[r2SCAN+D3(BJ)] trigonal Zr₂TiS₂Se₄ (P3m1), Va_Se⁰ center (site 2 of 4), 36-atom supercell: average outward movement of the atoms coordinating the defect site = 0.041 Å, largest displacement of a host atom = 0.043 Å